First-principles data

H adsorbed on clean Si(111)-2×2 (adatom and rest-atom structure), 5.2 atoms/nm², removal of one surface atom as SiH2(g), A = 1.53 nm² per surface cell
functional: rev-vdW-DF2//r2SCAN+rVV10
remark: not checked against measurements; a rebuilt layer, which a real surface needn't reach; an upper bound
minimum removal energy over the sites sampled, any ligands coming from the surface: 4.92 eV

gas-phase dissociative electron attachment e⁻ + Hhfac → hfac⁻ + H, parent molecule: hexafluoroacetylacetone (enol), hfac: the neutral radical of the hexafluoroacetylacetonato ligand
functional: PBE0-D3(BJ)//ωB97X-D3(BJ)
remark: not checked against measurements
thermodynamic threshold energy at 0 K: 0.16 eV

amorphous SiO2 with 4.1 OH/nm², reaction [C4H12NSi]* + Mo(C6H6)2 → [C4H12NSi]Mo(C6H6)* + C6H6 at a full inhibitor layer of bis(dimethylamino)dimethylsilane (bound by SiMe2(NMe2)2 + H* → SiC4H12N* + C2H7N; 2.1 per nm²), 1.45 nm² supercell, gas pressure 10 Pa
functional: transition-state theory on HSE06-D3(BJ)//r2SCAN+rVV10
remark: not checked against measurements; a structure isn't fully relaxed; from a constrained structure, not a true saddle; one patch of a glass that a learned potential made; the slab has a lower form; with estimated vibrations
common logarithm of the net per-site reaction rate in s⁻¹ at 150 °C, competition from other reactions ignored: -19.4
common logarithm of the net per-site reaction rate in s⁻¹ at 250 °C, competition from other reactions ignored: -15.1
common logarithm of the net per-site reaction rate in s⁻¹ at 350 °C, competition from other reactions ignored: -12.2

amorphous HfO2 with 6.7 OH/nm², reaction [C4H9O3P]H* + MoO2Cl2 → [C4H9O3P]MoO2Cl* + HCl at a full inhibitor layer of butylphosphonic acid (bound by BuPO3H2 + OH* → PC4H10O3* + H2O; 3.3 per nm²), slab cell with a surface area of 1.19 nm²
functional: rev-vdW-DF2//r2SCAN+rVV10
remark: not checked against measurements; one patch of a glass that a learned potential made; the separated products may be too high
reaction energy from the separated reactants to the separated products: 0.14 eV

amorphous InGaZnO4 with 6.9 OH/nm², reaction O-H* + Hf(NMe2)4 → O-Hf(NMe2)3* + HNMe2 (Hf(NMe2)4 = tetrakis(dimethylamido)hafnium) at a full inhibitor layer of (dimethylamino)trimethylsilane (bound by SiMe3(NMe2) + H* → SiC3H9* + C2H7N; 3.4 per nm²), slab cell with a surface area of 1.16 nm²
functional: rev-vdW-DF2//r2SCAN+rVV10
remark: not checked against measurements; a surface atom is drawn up, over an unknown barrier; an unconfirmed saddle; one patch of a glass that a learned potential made; the slab has a lower form
TS energy relative to separated reactants: 2.11 eV
activation energy from the adsorbed state: 2.67 eV
increase in TS energy caused by the inhibitor, relative to the uninhibited surface, each at its best site: 3.74 eV

surface reaction cyclo[CH2CH2CH2CH2CH2CH2](ads) → cyclo[CH2CH2CH2CH2CH2CH](ads) + H(ads) on Ni(111)
functional: harmonic transition-state theory on r2SCAN+rVV10//rev-vdW-DF2
remark: the same calculation in rev-vdW-DF2 missed its lab check on barriers
log10 of the forward rate constant in s⁻¹ at 200 °C: 4.9
log10 of the forward rate constant in s⁻¹ at 300 °C: 6.2
log10 of the forward rate constant in s⁻¹ at 400 °C: 7.1
log10 of the reverse rate constant in s⁻¹ at 300 °C, per site at unit coverages: 8.3
log10 of the fraction of gas-phase collisions with the surface that lead to reaction at 300 °C: -2.8

non-crystalline In–Ga–Zn oxide with [In]:[Ga]:[Zn] = 5:1:3, Zn atom (bonded to 4 O at 1.92 to 2.13 Å), quenched sample no. 2, free of defects
functional: r2SCAN with semicore states
remark: such values missed their lab check; a learned potential made the glass
C_Q (e²qQ/h) of ⁶⁷Zn: 22.2 MHz

aqueous scission of the silicon–oxygen bond in Si(OH)2F-OSi(OH)3 (a molecular model for SiO2) by HF in the presence of H3O⁺, with 3 extra water molecules treated explicitly, 1 mol L⁻¹ preassembled etchant, via an associative pathway
functional: ωB97M-V/C-PCM//B3LYP-D4
remark: this method missed its lab check
ΔG(separated reactants → product complex) at 25 °C: 20.2 kJ mol⁻¹

calcium- and hafnium-codoped wurtzite GaN, with 8.33% and 8.33% of cation sites occupied, respectively, (0001) thin film under -2% biaxial strain, one quasirandom Ga40Ca4Hf4N48 supercell
functional: PBEsol
remark: the same calculation in HSE06 missed its lab check
computed Eg (counting any defect levels): 1.70 eV

Al(CH3)F2 on Al-terminated Al3Ta(110)
functional: rev-vdW-DF2
remark: this method missed its lab check on binding energies
harmonic-oscillator adsorption free energy at 10 Pa, 200 °C: -0.77 eV
harmonic-oscillator adsorption free energy at 10 Pa, 300 °C: -0.50 eV
harmonic-oscillator adsorption free energy at 10 Pa, 400 °C: -0.24 eV

CH2CCH2_ads on iridium (211)
functional: rev-vdW-DF2
remark: this method missed its lab check on binding energies
harmonic-oscillator adsorption free energy at 10 Pa, 200 °C: -1.63 eV
harmonic-oscillator adsorption free energy at 10 Pa, 300 °C: -1.35 eV
harmonic-oscillator adsorption free energy at 10 Pa, 400 °C: -1.07 eV

pair of neutral Be and Sr atoms in vacuum, pair energy minus the sum of the isolated-atom energies, lowest state found
functional: scalar-relativistic Hartree-Fock
remark: not checked against measurements
interatomic potential at 0.35 Å: 966.3 eV
interatomic potential at 0.4 Å: 696.3 eV
interatomic potential at 0.45 Å: 510.1 eV
interatomic potential at 0.5 Å: 381.6 eV
interatomic potential at 0.6 Å: 227.9 eV
interatomic potential at 0.7 Å: 146.3 eV

surface step CH2C* + O* → CHC* + OH* on the (0001) face of cobalt
functional: rev-vdW-DF2
remark: this method missed its lab check
ΔE‡ from the separately adsorbed reactants: 1.37 eV

Cu_3 on β-Si3N4(10-10) (4.5 NH2 nm⁻² and 4.5 NH nm⁻²), most stable 3D or vertical isomer
functional: r2SCAN+rVV10
shortest intracluster Cu–Cu distance: 2.25 Å
shortest interatomic distance to N in the surface: 1.96 Å
cluster net charge from Bader analysis: -0.06 e
cluster net spin magnetic moment from Hirshfeld analysis: 0.7 Bohr magnetons
adhesion energy of the cluster to the support, without cluster relaxation energy (positive = attractive): 2.96 eV

metallic rhodium in #225, close-packed A-step edge (square microfacet) on the (111) face, obtained from the unreconstructed stepped (335) surface with single-layer steps and 8.5 Å terraces
functional: PBEsol
remark: the same calculation in r2SCAN+rVV10 missed its lab check
formation energy per step-edge period: 562 meV
step formation energy β per unit length: 210.4 meV/Å

anatase TiO2, (001) film at +0.5% biaxial strain, space group I41/amd, the ideal anatase cell's axes a ≤ b
functional: r2SCAN+rVV10
remark: this method missed its lab check; r2SCAN+rVV10 missed a lab check of how strain shifts anatase's soft mode
wavenumber of the soft transverse optical phonon polarised along a: 228 cm-1
soft-mode frequency along the b axis: 228 cm-1
soft-mode frequency along the c axis: 344 cm-1
fraction of the a-axis ionic permittivity due to the soft mode: 0.86
soft-mode fraction of the ionic dielectric tensor component ε_ion,bb: 0.86
relative contribution of the soft mode to the lattice dielectric constant along c: 1

Mg at the Mo/α-Al2O3 coincidence phase boundary, (110) plane of Mo against the Al-terminated (0001) plane of α-Al2O3, area per solute 0.77 nm², supercell with 11:4 surface cells, rotation angle 7.1°, in-plane strains in Al2O3 of 2.4% and -3.9%
functional: r2SCAN
remark: this method missed its lab check; an idealized interface, with no sites tried inside the Al2O3; the cell's two interfaces act on each other across the thin layer
effect of solute on work of separation, per solute atom, Rice-Wang (positive = cohesion-enhancing, negative = embrittling), Mo-side fracture surface carrying the solute: 0.11 eV
Δ(2γ_int), solute on the Mo fracture surface: 0.02 J/m²

the gas-phase ion-pair formation e⁻ + GeMe3(NH2) → GeMe3⁺ + NH2⁻ + e⁻
functional: PBE0-D3(BJ)//ωB97X-D3(BJ)
remark: not checked against measurements
thermodynamic threshold energy at 0 K: 9.39 eV

single In adatom on a clean TiN(111) slab terminated by Ti, non-reacted adsorption configuration
functional: PBEsol
remark: the same calculation in r2SCAN+rVV10 missed its lab check; the slab's magnetism may be an artefact
adsorption energy relative to the isolated gas-phase atom (positive = exothermic): 3.28 eV

aqueous cleavage of the Hf-O bond of Hf(OH)3-OAl(OH)2(H2O) (a cluster model of doped or mixed HfO2) by HF2⁻, 3 added explicit waters, c(etchant) = 1 mol/L, via initial addition of the new group to the metal
functional: ωB97M-V/SMD//B3LYP-D4
remark: this method missed its lab check; the change with temperature is unreliable; the metal has fewer neighbors than in many solids, so may react far more easily than its film; the metal may hold too few waters; ωB97M-V's barriers on metals are below measured ones; forms with a further bridge, which can be much lower, were left out
largest free energy barrier at 80 °C measured from the reactants or any preceding minimum: 61.7 kJ mol⁻¹
log10 k (Eyring, per bond, k in s⁻¹, 80 °C, 1 M etchant): 3.7

interstitial O at the asymmetric 31° grain boundary (-5 -3 4)/(-3 2 1) in θ-CuAl2, site ranked 63 of 88 from the most stable by a learned potential, 0.91 solute atoms per nm²
functional: r2SCAN
shortest O–Al interatomic distance: 1.80 Å
volume of the O solute's Voronoi cell: 10.6 Å^3

Ni2LaSi in #166, geometry optimized at the r²SCAN level
functional: r2SCAN+SOC + Boltzmann transport with a constant mean free path
remark: the same calculation in r2SCAN missed its lab check; so anisotropic that a polycrystal's value can lie far from the mean
ordinary low-field Hall coefficient RH for B ∥ a at 295 K (negative for electrons): 2.37 ×10⁻¹⁰ m³/C
weak-field ordinary Hall constant at 295 K for a c-axis field (positive if hole-like): 3.24 ×10⁻¹⁰ m³/C
directionally averaged low-field Hall coefficient R0 at T = 295 K: 2.66 ×10⁻¹⁰ m³/C

the gas-phase dissociative ionization e⁻ + WOCl3 → WOCl2 + Cl⁺ + 2 e⁻
functional: ωB97M-V//ωB97X-D3(BJ)
remark: not checked against measurements; a ground state's spin is unsure
thermodynamic threshold energy at 0 K: 16.73 eV

gaseous ZrEt4, name: tetraethylzirconium
functional: ωB97X-D3(BJ)
zero point energy (ZPE): 6.903 eV

the gas-phase dissociative electron attachment e⁻ + NbFCl → NbF⁻ + Cl
functional: B2GP-PLYP-D3(BJ)//ωB97X-D3(BJ)
remark: not checked against measurements; a ground state's spin is unsure
thermodynamic threshold energy at 0 K: 4.34 eV

gas-phase reaction ZrCl3(dmp) → ZrCl3 + dmp, dmp: 3-dimethylaminopropyl
functional: r2SCAN-D4//PBE0-D3(BJ)
remark: not checked against measurements
BDE at 298 K: 342.5 kJ mol⁻¹

bimolecular surface reaction of Zn(C2H5) and RuCl4 adsorbates to Zn(C2H5)Cl and RuCl3 adsorbates on the (0001) face of ruthenium
functional: harmonic transition-state theory on RPBE//rev-vdW-DF2
remark: DFT didn't follow the whole path; a reactant or product has no intact minimum
common logarithm of the rate constant of the forward reaction in s⁻¹ per site, at 200 °C and unit coverages: -12.5
common logarithm of the rate constant of the forward reaction in s⁻¹ per site, at 300 °C and unit coverages: -8.0
common logarithm of the rate constant of the forward reaction in s⁻¹ per site, at 400 °C and unit coverages: -4.8

Heusler Ga2RhLi
functional: r2SCAN
remark: not checked against measurements
squared Drude plasma energy: 57.4 eV²

non-crystalline In–Ga–Zn oxide with [In]:[Ga]:[Zn] = 1:3:2, Zn atom (bonded to 3 O and 1 H; to 4 O without the defect; 1.67 Å from the defect) at interstitial H (charge -1; as H on metal; nearest metals Zn at 1.7 Å, Zn at 1.7 Å, Ga at 2.8 Å, Ga at 3.0 Å and Ga at 3.4 Å)
functional: LAK on r2SCAN geometries
remark: such values missed their lab check; a learned potential made the glass; usually not the lowest form at this charge
C_Q (e²qQ/h) of ⁶⁷Zn: -21.9 MHz

molybdenum phosphide in #187, copper-on-phosphorus substitution
functional: PBEsol on r2SCAN geometries
remark: not checked against measurements
dissolution energy of Cu with elemental bulk Cu and P as reference states: 2.66 eV

gas-phase reaction GaH2Cl → GaHCl + H
functional: a collision-limit estimate on r2SCAN-D4//PBE0-D3(BJ)
remark: not checked against measurements
upper bound on log10(k∞/s⁻¹) at 200 °C: -18.0
upper bound on log10(k∞/s⁻¹) at 300 °C: -11.9
upper bound on log10(k∞/s⁻¹) at 400 °C: -7.6

defect-free Zn-O bonding site near the interface of an a-SiO2 film on a-InGaZnO4 (model 2), 0.1 Å into the amorphous SiO2 from interface 1, total charge 0, reaction: Zn-O + H2O → Zn-OH + H-O
functional: r2SCAN+rVV10
remark: one path at one site in one model; the start is hardly a minimum; not checked against measurements
forward energy barrier: 0.04 eV
total-energy change from initial to final state: -0.63 eV